First-principles data

Q: What does r²SCAN give for Si: the Si(001) surface with 1 Br, 1 P and 1 Si added, structure 03828a?
A: The net change in energy since the start is -0.51 eV.